{"compound": "hexagonal Ho3CuSiS7", "space_group": "P6_3", "method": "hybrid DFT (HSE06)", "remark": "4f levels left out", "calculated least direct gap [eV]": 3.01}